HgZn<sub>4</sub>S<sub>3</sub>Se<sub>2</sub> (space group R3m) | LDA (remark: doubtful: the gap is so narrow that the bands may be crossed or inverted) | calculated smallest direct gap 0.058 eV